Computed values

the reaction O2* → 2 O* on Ru(0001) precovered with 5.9 Cl per nm² (1.02 nm² cell) was studied in r2SCAN+rVV10//rev-vdW-DF2 (remark: the same calculation in rev-vdW-DF2 missed its lab check on clean surfaces' barriers), where its ETS − EIS, with the adsorbed reactant as initial state equals 0.08 eV and its reverse activation energy relative to the separately adsorbed products equals 3.66 eV. Within r2SCAN, an O atom (bonded to 1 In, 2 Ga and 1 Zn; 3.74 Å from the defect) at an O vacancy with one H 5.5 Å away (charge +1; as H on metal; the missing O was bonded to 1 In and 2 Ga; the metals nearest to the vacant site are Ga at 1.8 Å, Ga at 2.1 Å, In at 2.3 Å, Ga at 2.8 Å and Ga at 3.3 Å) in amorphous phase of In-Ga-Zn-O with 2:3:1 cation stoichiometry (remark: such values missed their lab check; a learned potential made the glass) is found to have a ¹⁷O QCC (C_Q) of 4.05 MHz and an electric-field-gradient (EFG) asymmetry η of 0.60. the reaction Zr(cyclo[CCHCHCHCH])(CH3)2(Cp)* → Zr(CH3)2(Cp)* + cyclo[CCHCHCHCH]* on Al-terminated D023-ZrAl3(110) was studied in harmonic transition-state theory on optB88-vdW//rev-vdW-DF2 (remark: the same calculation in rev-vdW-DF2 missed its lab check on barriers; no saddle was found on the path), where its lg(k_fwd/s⁻¹) at 200 °C equals 10.0, its lg(k_fwd/s⁻¹) at 300 °C equals 10.6, its lg(k_fwd/s⁻¹) at 400 °C equals 11.0 and its base-10 logarithm of the per-site reverse rate constant in s⁻¹ at 300 °C and unit coverages equals 10.5. Within HSE06 on r2SCAN geometries, an In atom (bonded to 5 O; 3.03 Å from the defect) at an O vacancy with one H 4.3 Å away (charge +1; as H on metal; the missing O was bonded to 1 In and 2 Ga; the metals nearest to the vacant site are Ga at 1.9 Å, In at 2.0 Å, Ga at 2.3 Å, In at 2.9 Å and Ga at 3.5 Å) in amorphous indium gallium oxide with an atomic In:Ga ratio of 1:2 (remark: such values missed their lab check, which had only other elements; a learned potential made the glass) is found to have a ¹¹⁵In quadrupolar coupling constant C_Q of 320 MHz. Bi at an Ta site in a-Ta50N32O18 (averaged over sites) was studied in r2SCAN (remark: a learned potential made the glass), where its q_Bader(Bi) equals -0.03 e, its Bader atomic volume of Bi equals 21.4 Å3, its m_Bi equals 0 μ_B and its distance from Bi to its nearest neighbor equals 2.49 angstrom. a Ga vacancy with 3 added H near the amorphous SiO2/amorphous InGaZnO4 interface (2.6 Å into the a-InGaZnO4 from interface 1) was studied in r2SCAN (remark: one site in one model; this method missed its lab check), where its bond length O-H (q = 0) equals 0.967 angstrom, its harmonic O-H stretch wavenumber, charge state 0 equals 3733 cm^-1, its anharmonic O-H stretch wavenumber, charge state 0 equals 3556 cm^-1, its harmonic ω(O-D) at charge state 0 equals 2718 cm^-1 and its anharmonic O-D stretch wavenumber at charge state 0 equals 2623 cm^-1. Within r2SCAN+rVV10, a gain peak (mostly the N-H stretch of hydrogen-bonded NH bonded to two Si; the lower in wavenumber of 2 such) in the infrared difference spectrum (after less before, reacting groups only, field normal to the surface, 20 cm-1 line width) of the step N-H* + SiHCl3 → N-SiHCl2* + HCl on β-Si3N4(0001) with NH2 and NH coverages of 6.0 and 6.0 nm⁻² (A_cell = 1.5 nm²) (remark: such values missed their lab check in r2SCAN+rVV10; the product may have lower forms) is found to have an ω_harm of 3219 cm^-1. AbC AcB-stacked ZrSSe on HfSe2, with ZrSSe ordered Se-Zr-S from the bottom (site letters run upward, cations lowercase and anions uppercase, layers constrained to equal in-plane lattice constants) was studied in rev-vdW-DF2 (remark: not checked against measurements), where its VBM relative to the vacuum level above equals -5.554 eV and its CBM vs. vacuum (top surface) equals -5.322 eV. perovskite SrTiO3 with 1 Ca for Sr and 1 Hf for Ti in 8 formula units (one quasi-random cell, stress-free, space group P1, pseudocubic axes a ≤ b ≤ c) was studied in PBEsol (remark: the same calculation in PBEsol on the r2SCAN+rVV10 structure missed its lab check), where its ion-clamped dielectric constant in the a direction equals 5.76, its ε∞ (E ∥ b) equals 5.83 and its ε∞ along c equals 5.72. Within r2SCAN, an O atom (bonded to 3 Ga; 3.34 Å from the defect) at an O vacancy holding two H (charge +2; as one H on metal and a hydroxyl; the missing O was bonded to 2 In and 1 Ga; nearest metals In at 2.0 Å, In at 2.1 Å, Ga at 2.8 Å, Ga at 3.0 Å and Ga at 3.4 Å) in amorphous phase of In-Ga-Zn-O with 3:2:1 cation stoichiometry (remark: such values missed their lab check; a learned potential made the glass) is found to have a ¹⁷O QCC (C_Q) of 5.19 MHz and an electric-field-gradient (EFG) asymmetry η of 0.41. Within r2SCAN-D4/SMD//B3LYP-D4, the aqueous cleavage of the Si-N bond of Si(OH)3-NHSi(OH)3 (a cluster model of silicon nitride) by two HF (3 further explicit waters, etchant at 1 mol/L, its parts already together, associative path) (remark: this method missed its lab check; ωB97M-V's Si-N barriers are far below those from measured etch rates) is found to have a Gibbs energy of activation at 25 °C taken as the largest increase from the reactants or any preceding minimum of 22.1 kJ mol⁻¹ and a log10 of the Eyring rate constant per bond (s⁻¹) at 25 °C and 1 M preassociated etchant of 8.9. Within r2SCAN+rVV10, the reaction O-H* + O-TiBr3* → (O)2TiBr2* + HBr (later ligand exchange; following O-H* + TiBr4 → O-TiBr3* + HBr; the grafted Ti is bonded to one O and one OH of the surface) on amorphous SiO2 surface with an OH density of 4.1 nm⁻² (lateral cell area of 1.45 nm²) (remark: one patch of a glass that a learned potential made) is found to have a zero-point correction to the activation barrier of -0.06 eV and a ZPE correction to the reaction energy, with separated products as the final state of -0.14 eV. Within harmonic transition-state theory on r2SCAN+rVV10//rev-vdW-DF2, the splitting of adsorbed HCN into adsorbed CH and one nitrogen adatom on Si-terminated TaSi2(10-12) with silicon predeposited at an areal density of 7.9 atoms/nm² (lateral cell area: 1.53 nm²) (remark: the same calculation in rev-vdW-DF2 missed its lab check on clean surfaces' barriers) is found to have a lg(k_fwd/s⁻¹) at 200 °C of 2.6, a lg(k_fwd/s⁻¹) at 300 °C of 4.4, a lg(k_fwd/s⁻¹) at 400 °C of 5.7 and a log10 of the reactive sticking coefficient at 300 °C of 0.0. a substitutional H on an O site in amorphous indium yttrium oxide (In/Y = 5/1) was studied in HSE06 (remark: a learned potential made the glass; not checked against measurements; in r2SCAN it would probably ionise first at some sites), where its SD over sites of the lowest one-hop barrier from H on a metal to a hydroxyl, charge state +1 equals 0.39 eV and its standard deviation of the minimum single-jump activation energy across sites (H hopping among metals, charge +1) equals 0.74 eV. one additional O atom incorporated in an amorphous Ni55W45 matrix (mean over cells, equilibrium with ideal triplet O2 gas at half occupancy of the most stable site) was studied in RPBE on rescaled r2SCAN geometries (remark: not checked against measurements; the glass itself settled at a site, which makes this unsure; a cell of the glass isn't fully settled; a most stable site has a host atom moved to another place, and a lower one may have been missed; a learned potential made the glass), where its log10 of the gas pressure in bar at 25 °C equals -51.3, its log10 of the gas pressure in bar at 100 °C equals -39.1 and its log10 of the gas pressure in bar at 400 °C equals -17.6. the P6₃mc phase of InN with 1.39% of its nitrogen atoms replaced by oxygen (4.5×10²⁰ cm⁻³) (periodically repeated neutral dopants, lattice constants fixed at the undoped r2SCAN values, no SOC) was studied in TASK on r2SCAN geometries (remark: not checked against measurements), where its free-electron density normalized to the dopant density (n/N_dop) equals 1.